Calculated properties

With r²SCAN+D3(BJ), we obtain for carbon disulfide [Cmce, orthorhombic] (P = 0.5 GPa) an atomic volume of 24 Å³ per atom.